{"compound": "Zr3C2Bi", "space_group": "P63/mmc", "method": "Eliashberg theory (on r²SCAN's linear response, with PBEsol's spin-orbit correction)", "λep⟨(ħω)²⟩ in r²SCAN, including any correction for spin–orbit coupling [meV²]": 353, "ωln [meV]": 15.8}
{"compound": "BaNaSi", "space_group": "Cmcm", "method": "r²SCAN", "λep⟨(ħω)²⟩ in r²SCAN, including any correction for spin–orbit coupling [meV²]": 76, "logarithmic average phonon frequency ω_log in r2SCAN, including any spin-orbit correction [meV]": 13.8}
{"compound": "Ba3ZnGa", "space_group": "Cmcm", "method": "r²SCAN", "λep⟨(ħω)²⟩ in r²SCAN, including any correction for spin–orbit coupling [meV²]": 26, "logarithmic average phonon frequency ω_log in r2SCAN, including any spin-orbit correction [meV]": 7.3}
{"compound": "Cu8Ni4Sr", "space_group": "I4/mmm", "method": "r²SCAN", "λep⟨(ħω)²⟩ in r²SCAN, including any correction for spin–orbit coupling [meV²]": 59, "logarithmic average phonon frequency ω_log in r2SCAN, including any spin-orbit correction [meV]": 17.0}
{"compound": "Sc3As2S", "space_group": "Immm", "method": "r²SCAN", "λep⟨(ħω)²⟩ in r²SCAN, including any correction for spin–orbit coupling [meV²]": 155, "logarithmic average phonon frequency ω_log in r2SCAN, including any spin-orbit correction [meV]": 24.7}
{"compound": "ZrTi2Ni", "space_group": "Cmcm", "method": "r²SCAN", "λep⟨(ħω)²⟩ in r²SCAN, including any correction for spin–orbit coupling [meV²]": 134, "ωln [meV]": 16.5}
{"compound": "Al4InNi5", "space_group": "P4/mmm", "method": "r²SCAN", "λep⟨(ħω)²⟩ in r²SCAN, including any correction for spin–orbit coupling [meV²]": 147, "logarithmic average phonon frequency ω_log in r2SCAN, including any spin-orbit correction [meV]": 18.1}
{"compound": "Sc3TiN4", "space_group": "Cmmm", "method": "r²SCAN", "λep⟨(ħω)²⟩ in r²SCAN, including any correction for spin–orbit coupling [meV²]": 760, "ωln [meV]": 42.4}
{"compound": "Al3ZnSr2", "space_group": "Cm", "method": "r²SCAN", "λep⟨(ħω)²⟩ in r²SCAN, including any correction for spin–orbit coupling [meV²]": 139, "logarithmic average phonon frequency ω_log in r2SCAN, including any spin-orbit correction [meV]": 17.1}
{"compound": "OsCaSi2", "space_group": "P21/m", "method": "Eliashberg theory (on r²SCAN's linear response, with PBEsol's spin-orbit correction)", "λep⟨(ħω)²⟩ in r²SCAN, including any correction for spin–orbit coupling [meV²]": 272, "logarithmic average phonon frequency ω_log in r2SCAN, including any spin-orbit correction [meV]": 16.4}
{"compound": "Ta3Te2", "space_group": "I4/mmm", "method": "Eliashberg theory (on r²SCAN's linear response, with PBEsol's spin-orbit correction)", "λep⟨(ħω)²⟩ in r²SCAN, including any correction for spin–orbit coupling [meV²]": 103, "logarithmic average phonon frequency ω_log in r2SCAN, including any spin-orbit correction [meV]": 11.8}
{"compound": "NiY4S3", "space_group": "P2/c", "method": "r²SCAN", "λep⟨(ħω)²⟩ in r²SCAN, including any correction for spin–orbit coupling [meV²]": 82, "ωln [meV]": 14.0}
{"compound": "LaPtAl3", "space_group": "I4mm", "method": "Eliashberg theory (on r²SCAN's linear response, with PBEsol's spin-orbit correction)", "λep⟨(ħω)²⟩ in r²SCAN, including any correction for spin–orbit coupling [meV²]": 201, "logarithmic average phonon frequency ω_log in r2SCAN, including any spin-orbit correction [meV]": 15.5}
{"compound": "Ni5SnAs2", "space_group": "Immm", "method": "Eliashberg theory (on r²SCAN's linear response, with PBEsol's spin-orbit correction)", "λep⟨(ħω)²⟩ in r²SCAN, including any correction for spin–orbit coupling [meV²]": 129, "logarithmic average phonon frequency ω_log in r2SCAN, including any spin-orbit correction [meV]": 14.5}
{"compound": "PbTi2C MAX phase", "method": "Eliashberg theory (on r²SCAN's linear response, with PBEsol's spin-orbit correction)", "λep⟨(ħω)²⟩ in r²SCAN, including any correction for spin–orbit coupling [meV²]": 482, "logarithmic average phonon frequency ω_log in r2SCAN, including any spin-orbit correction [meV]": 25.5}
{"compound": "Ni4Sc3As4", "space_group": "Immm", "method": "r²SCAN", "λep⟨(ħω)²⟩ in r²SCAN, including any correction for spin–orbit coupling [meV²]": 105, "logarithmic average phonon frequency ω_log in r2SCAN, including any spin-orbit correction [meV]": 17.4}
{"compound": "Hf2ZrN2", "space_group": "R-3m", "method": "Eliashberg theory (on r²SCAN's linear response, with PBEsol's spin-orbit correction)", "λep⟨(ħω)²⟩ in r²SCAN, including any correction for spin–orbit coupling [meV²]": 489, "logarithmic average phonon frequency ω_log in r2SCAN, including any spin-orbit correction [meV]": 26.6}
{"compound": "Pb2Au2Pd", "space_group": "C2/c", "method": "Eliashberg theory (on r²SCAN's linear response, with PBEsol's spin-orbit correction)", "λep⟨(ħω)²⟩ in r²SCAN, including any correction for spin–orbit coupling [meV²]": 39, "logarithmic average phonon frequency ω_log in r2SCAN, including any spin-orbit correction [meV]": 5.0}
{"compound": "ScRh3B", "space_group": "Pm-3m", "method": "r²SCAN", "λep⟨(ħω)²⟩ in r²SCAN, including any correction for spin–orbit coupling [meV²]": 190, "logarithmic average phonon frequency ω_log in r2SCAN, including any spin-orbit correction [meV]": 17.2}
{"compound": "D019 Cd3Mg", "space_group": "P63/mmc", "method": "r²SCAN", "λep⟨(ħω)²⟩ in r²SCAN, including any correction for spin–orbit coupling [meV²]": 58, "logarithmic average phonon frequency ω_log in r2SCAN, including any spin-orbit correction [meV]": 9.0, "depairing current density Jd of the defect-free crystal [MA/cm²]": 0.00}
{"compound": "Sc4As3S", "space_group": "Cmmm", "method": "r²SCAN", "λep⟨(ħω)²⟩ in r²SCAN, including any correction for spin–orbit coupling [meV²]": 135, "logarithmic average phonon frequency ω_log in r2SCAN, including any spin-orbit correction [meV]": 24.9}
{"compound": "Zr4MgC3", "space_group": "R-3m", "method": "r²SCAN", "λep⟨(ħω)²⟩ in r²SCAN, including any correction for spin–orbit coupling [meV²]": 359, "logarithmic average phonon frequency ω_log in r2SCAN, including any spin-orbit correction [meV]": 31.8}
{"compound": "SnP3", "space_group": "R-3m", "method": "Eliashberg theory (on r²SCAN's linear response, with PBEsol's spin-orbit correction)", "λep⟨(ħω)²⟩ in r²SCAN, including any correction for spin–orbit coupling [meV²]": 225, "logarithmic average phonon frequency ω_log in r2SCAN, including any spin-orbit correction [meV]": 17.7}
{"compound": "InSc2S", "space_group": "R-3m", "method": "r²SCAN", "λep⟨(ħω)²⟩ in r²SCAN, including any correction for spin–orbit coupling [meV²]": 147, "logarithmic average phonon frequency ω_log in r2SCAN, including any spin-orbit correction [meV]": 14.4}
{"compound": "BiY3Se2", "space_group": "P-3m1", "method": "Eliashberg theory (on r²SCAN's linear response, with PBEsol's spin-orbit correction)", "λep⟨(ħω)²⟩ in r²SCAN, including any correction for spin–orbit coupling [meV²]": 90, "ωln [meV]": 11.5}
{"compound": "BaIn", "space_group": "Cmcm", "method": "r²SCAN", "λep⟨(ħω)²⟩ in r²SCAN, including any correction for spin–orbit coupling [meV²]": 22, "logarithmic average phonon frequency ω_log in r2SCAN, including any spin-orbit correction [meV]": 7.9, "depairing current density Jd of the defect-free crystal [MA/cm²]": 0.00}
{"compound": "Hf3SiC2", "space_group": "P63/mmc", "method": "Eliashberg theory (on r²SCAN's linear response, with PBEsol's spin-orbit correction)", "λep⟨(ħω)²⟩ in r²SCAN, including any correction for spin–orbit coupling [meV²]": 487, "ωln [meV]": 20.9}
{"compound": "ZnPd6La2", "space_group": "P-3m1", "method": "r²SCAN", "λep⟨(ħω)²⟩ in r²SCAN, including any correction for spin–orbit coupling [meV²]": 28, "logarithmic average phonon frequency ω_log in r2SCAN, including any spin-orbit correction [meV]": 11.0}
{"compound": "CaYIn", "space_group": "P63/mmc", "method": "r²SCAN", "λep⟨(ħω)²⟩ in r²SCAN, including any correction for spin–orbit coupling [meV²]": 13, "logarithmic average phonon frequency ω_log in r2SCAN, including any spin-orbit correction [meV]": 10.1}
{"compound": "Cd3Ni2Sc2", "space_group": "Cmmm", "method": "r²SCAN", "λep⟨(ħω)²⟩ in r²SCAN, including any correction for spin–orbit coupling [meV²]": 107, "logarithmic average phonon frequency ω_log in r2SCAN, including any spin-orbit correction [meV]": 12.1, "μ₀H_c(0 K) [mT]": 0}
{"compound": "Zr7Sc", "space_group": "Immm", "method": "r²SCAN", "λep⟨(ħω)²⟩ in r²SCAN, including any correction for spin–orbit coupling [meV²]": 85, "logarithmic average phonon frequency ω_log in r2SCAN, including any spin-orbit correction [meV]": 14.7}
{"compound": "InPt2Y", "space_group": "P63/mmc", "method": "Eliashberg theory (on r²SCAN's linear response, with PBEsol's spin-orbit correction)", "λep⟨(ħω)²⟩ in r²SCAN, including any correction for spin–orbit coupling [meV²]": 73, "logarithmic average phonon frequency ω_log in r2SCAN, including any spin-orbit correction [meV]": 10.5}